First-principles data

compound, symmetry, method, result
Zr2Mn2Si2C, "C2/m, No. 12", r2SCAN, number of 4d electrons per zirconium atom in filled states 3.1; mean energy of the filled zirconium 4d states measured from the Fermi level -2.71 eV; number of 3d electrons per manganese atom in filled states 5.9; mean energy of the filled manganese 3d states measured from the Fermi level -2.35 eV; number of 3p electrons per silicon atom in filled states 3.0; mean energy of the filled silicon 3p states measured from the Fermi level -3.66 eV
C8H12O4S, "P2_1, No. 4", r²SCAN+rVV10, number of 3p electrons per sulfur atom in filled states 4.0; barycentre of the filled part of the S 3p band referenced to the valence band edge Ev -2.12 eV
Ca2CoTe4O10Cl2, "P-1, No. 2", r²SCAN+U, number of 3p electrons per chlorine atom in filled states 5.7; barycentre of the filled part of the Cl 3p band referenced to the valence band edge Ev -1.66 eV; number of 2p electrons per oxygen atom in filled states 5.1; barycentre of the filled part of the O 2p band referenced to the valence band edge Ev -3.04 eV
CoSb(PO4)2, "P-1, No. 2", r²SCAN+U, number of 3p electrons per phosphorus atom in filled states 1.1; barycentre of the filled part of the P 3p band referenced to the valence band edge Ev -6.07 eV; number of 2p electrons per oxygen atom in filled states 5.0; barycentre of the filled part of the O 2p band referenced to the valence band edge Ev -3.93 eV
ZrMnCuSi2, "I-4m2, No. 119", r2SCAN, number of 4d electrons per zirconium atom in filled states 3.2; mean energy of the filled zirconium 4d states measured from the Fermi level -2.55 eV; number of 3d electrons per manganese atom in filled states 5.9; mean energy of the filled manganese 3d states measured from the Fermi level -2.53 eV; number of 3d electrons per copper atom in filled states 9.7; mean energy of the filled copper 3d states measured from the Fermi level -4.02 eV
VNiIr2, "R-3m, No. 166", r2SCAN, number of 3d electrons per vanadium atom in filled states 3.9; mean energy of the filled vanadium 3d states measured from the Fermi level -2.68 eV; number of 3d electrons per nickel atom in filled states 8.8; mean energy of the filled nickel 3d states measured from the Fermi level -2.09 eV; number of 5d electrons per iridium atom in filled states 7.9; mean energy of the filled iridium 5d states measured from the Fermi level -3.96 eV
K2InPuBr6, "P2_1/c, No. 14", r²SCAN+U, number of 5f electrons per plutonium atom in filled states 5.3; barycentre of the filled part of the Pu 5f band referenced to the valence band edge Ev -1.00 eV; number of 4p electrons per bromine atom in filled states 5.5; barycentre of the filled part of the Br 4p band referenced to the valence band edge Ev -2.43 eV
TaV2Mo2, "R-3m, No. 166", r2SCAN, number of 5d electrons per tantalum atom in filled states 4.0; mean energy of the filled tantalum 5d states measured from the Fermi level -2.24 eV; number of 3d electrons per vanadium atom in filled states 3.8; mean energy of the filled vanadium 3d states measured from the Fermi level -1.43 eV; number of 4d electrons per molybdenum atom in filled states 5.4; mean energy of the filled molybdenum 4d states measured from the Fermi level -2.17 eV
ScNiIn2, Cmcm, r2SCAN, number of 3d electrons per scandium atom in filled states 1.8; mean energy of the filled scandium 3d states measured from the Fermi level -1.72 eV; number of 3d electrons per nickel atom in filled states 8.9; mean energy of the filled nickel 3d states measured from the Fermi level -1.81 eV; number of 5s electrons per indium atom in filled states 1.1; mean energy of the filled indium 5s states measured from the Fermi level -6.16 eV
Pd3Sb2S2, "I2_13, No. 199", r2SCAN, number of 4d electrons per palladium atom in filled states 9.1; mean energy of the filled palladium 4d states measured from the Fermi level -3.68 eV; number of 5s electrons per antimony atom in filled states 1.8; mean energy of the filled antimony 5s states measured from the Fermi level -9.36 eV; number of 5p electrons per antimony atom in filled states 3.0; mean energy of the filled antimony 5p states measured from the Fermi level -3.57 eV
La3Ir2Sn4, "C2/m, No. 12", r2SCAN, number of 5d electrons per lanthanum atom in filled states 2.2; mean energy of the filled lanthanum 5d states measured from the Fermi level -2.19 eV; number of 4f electrons per lanthanum atom in filled states 0.2; mean energy of the filled lanthanum 4f states measured from the Fermi level -1.60 eV; number of 5d electrons per iridium atom in filled states 8.1; mean energy of the filled iridium 5d states measured from the Fermi level -2.54 eV
V4Zn2CN, P-3m1, r2SCAN, number of 2p electrons per nitrogen atom in filled states 4.1; mean energy of the filled nitrogen 2p states measured from the Fermi level -6.63 eV
HfRhGa5, "P4/mmm, No. 123", r2SCAN, number of 5d electrons per hafnium atom in filled states 3.3; mean energy of the filled hafnium 5d states measured from the Fermi level -3.21 eV; number of 4d electrons per rhodium atom in filled states 8.4; mean energy of the filled rhodium 4d states measured from the Fermi level -3.45 eV; number of 4s electrons per gallium atom in filled states 1.0; mean energy of the filled gallium 4s states measured from the Fermi level -7.20 eV
YAuGa5, "P4/mmm, No. 123", r2SCAN, number of 4d electrons per yttrium atom in filled states 2.4; mean energy of the filled yttrium 4d states measured from the Fermi level -3.23 eV; number of 5d electrons per gold atom in filled states 9.4; mean energy of the filled gold 5d states measured from the Fermi level -6.22 eV; number of 4s electrons per gallium atom in filled states 1.2; mean energy of the filled gallium 4s states measured from the Fermi level -6.44 eV
TaV2W3Mo6, "Cmmm, No. 65", r2SCAN, number of 5d electrons per tantalum atom in filled states 4.0; mean energy of the filled tantalum 5d states measured from the Fermi level -2.18 eV; number of 3d electrons per vanadium atom in filled states 3.9; mean energy of the filled vanadium 3d states measured from the Fermi level -1.51 eV; number of 5d electrons per tungsten atom in filled states 4.9; mean energy of the filled tungsten 5d states measured from the Fermi level -2.99 eV
LiGaSi, F-43m, r2SCAN, number of 4s electrons per gallium atom in filled states 1.1; barycentre of the filled part of the Ga 4s band referenced to the valence band edge Ev -7.90 eV; number of 4p electrons per gallium atom in filled states 2.5; barycentre of the filled part of the Ga 4p band referenced to the valence band edge Ev -4.08 eV; number of 3p electrons per silicon atom in filled states 3.0; barycentre of the filled part of the Si 3p band referenced to the valence band edge Ev -3.63 eV
C14H6Cl2CuN2O8, "P-1, No. 2", r²SCAN+rVV10, number of 3d electrons per copper atom in filled states 9.2; barycentre of the filled part of the Cu 3d band referenced to the valence band edge Ev -2.20 eV; number of 2p electrons per carbon atom in filled states 2.5; barycentre of the filled part of the C 2p band referenced to the valence band edge Ev -5.19 eV; number of 2p electrons per oxygen atom in filled states 4.5; barycentre of the filled part of the O 2p band referenced to the valence band edge Ev -4.03 eV
Sr2PdGa2, C2/m, r2SCAN, number of 4d electrons per palladium atom in filled states 9.4; mean energy of the filled palladium 4d states measured from the Fermi level -3.25 eV; number of 4s electrons per gallium atom in filled states 1.5; mean energy of the filled gallium 4s states measured from the Fermi level -5.96 eV; number of 4p electrons per gallium atom in filled states 2.6; mean energy of the filled gallium 4p states measured from the Fermi level -1.74 eV
NiSBr, Pmmn, r²SCAN+rVV10, number of 3d electrons per nickel atom in filled states 8.5; mean energy of the filled nickel 3d states measured from the Fermi level -2.78 eV; number of 3p electrons per sulfur atom in filled states 4.5; mean energy of the filled sulfur 3p states measured from the Fermi level -4.09 eV; number of 4p electrons per bromine atom in filled states 5.3; mean energy of the filled bromine 4p states measured from the Fermi level -3.37 eV
C12H16K2MgN12O16, C2/m, r²SCAN+rVV10, number of 2p electrons per nitrogen atom in filled states 4.0; barycentre of the filled part of the N 2p band referenced to the valence band edge Ev -4.84 eV; number of 1s electrons per hydrogen atom in filled states 0.4; barycentre of the filled part of the H 1s band referenced to the valence band edge Ev -7.10 eV
ErPd2Si, "Pnma, No. 62", r2SCAN, number of 5d electrons per erbium atom in filled states 2.0; mean energy of the filled erbium 5d states measured from the Fermi level -2.99 eV; number of 4d electrons per palladium atom in filled states 9.3; mean energy of the filled palladium 4d states measured from the Fermi level -3.81 eV; number of 3p electrons per silicon atom in filled states 3.0; mean energy of the filled silicon 3p states measured from the Fermi level -3.70 eV
C14H10N2O2, P-1, r²SCAN+rVV10, number of 2p electrons per nitrogen atom in filled states 3.2; barycentre of the filled part of the N 2p band referenced to the valence band edge Ev -5.12 eV
Rb4NaF6, R-3c, r2SCAN, number of 4p electrons per rubidium atom in filled states 6.0; mean energy of the filled rubidium 4p states measured from the Fermi level -7.10 eV; number of 2p electrons per fluorine atom in filled states 5.7; mean energy of the filled fluorine 2p states measured from the Fermi level -0.69 eV
wurtzite-stannite Cu2HgSiSe4, -, r2SCAN, number of 3d electrons per copper atom in filled states 9.8; barycentre of the filled part of the Cu 3d band referenced to the valence band edge Ev -1.82 eV; number of 5d electrons per mercury atom in filled states 10; barycentre of the filled part of the Hg 5d band referenced to the valence band edge Ev -7.30 eV; number of 3p electrons per silicon atom in filled states 2.3; number of 4p electrons per selenium atom in filled states 4.7
YSnTe3, "C2/m, No. 12", r²SCAN+rVV10, number of 4d electrons per yttrium atom in filled states 1.9; number of 5s electrons per tin atom in filled states 1.8; mean energy of the filled tin 5s states measured from the Fermi level -6.46 eV; number of 5p electrons per tin atom in filled states 2.0; number of 5s electrons per tellurium atom in filled states 1.8; mean energy of the filled tellurium 5s states measured from the Fermi level -11.28 eV
Cs2Co(SO4)2·6H2O, "P2_1/c, No. 14", r²SCAN+U, number of 5p electrons per cesium atom in filled states 6.0; barycentre of the filled part of the Cs 5p band referenced to the valence band edge Ev -6.35 eV; number of 3d electrons per cobalt atom in filled states 7.2; barycentre of the filled part of the Co 3d band referenced to the valence band edge Ev -1.93 eV; number of 1s electrons per hydrogen atom in filled states 0.4; barycentre of the filled part of the H 1s band referenced to the valence band edge Ev -7.56 eV
YbCo2Ge2, "I4/mmm, No. 139", r2SCAN, number of 4s electrons per germanium atom in filled states 1.3; mean energy of the filled germanium 4s states measured from the Fermi level -9.43 eV; number of 4p electrons per germanium atom in filled states 3.0; mean energy of the filled germanium 4p states measured from the Fermi level -3.60 eV
ordered SnI1.75Br0.25, "P3m1, No. 156", r²SCAN+rVV10, number of 5s electrons per tin atom in filled states 2.0; barycentre of the filled part of the Sn 5s band referenced to the valence band edge Ev -5.50 eV; number of 5p electrons per tin atom in filled states 1.6; number of 5p electrons per iodine atom in filled states 5.2; barycentre of the filled part of the I 5p band referenced to the valence band edge Ev -2.22 eV; number of 4p electrons per bromine atom in filled states 5.3
SrCaAgAu, "F-43m, No. 216", r2SCAN, number of 4d electrons per silver atom in filled states 9.9; mean energy of the filled silver 4d states measured from the Fermi level -5.10 eV; number of 5d electrons per gold atom in filled states 9.9; mean energy of the filled gold 5d states measured from the Fermi level -4.57 eV
Y13Co2, "P-1, No. 2", r2SCAN, number of 4d electrons per yttrium atom in filled states 2.0; mean energy of the filled yttrium 4d states measured from the Fermi level -1.24 eV; number of 3d electrons per cobalt atom in filled states 8.0; mean energy of the filled cobalt 3d states measured from the Fermi level -1.93 eV
LaRhZn2, Cmcm, r2SCAN, number of 5d electrons per lanthanum atom in filled states 2.6; mean energy of the filled lanthanum 5d states measured from the Fermi level -2.46 eV; number of 4f electrons per lanthanum atom in filled states 0.2; mean energy of the filled lanthanum 4f states measured from the Fermi level -1.65 eV; number of 4d electrons per rhodium atom in filled states 8.6; mean energy of the filled rhodium 4d states measured from the Fermi level -2.39 eV
Ag2ScTe3, P21/m, r²SCAN+rVV10, number of 4d electrons per silver atom in filled states 9.8; mean energy of the filled silver 4d states measured from the Fermi level -4.39 eV; number of 3d electrons per scandium atom in filled states 1.8; mean energy of the filled scandium 3d states measured from the Fermi level -1.77 eV; number of 5s electrons per tellurium atom in filled states 1.9; mean energy of the filled tellurium 5s states measured from the Fermi level -10.74 eV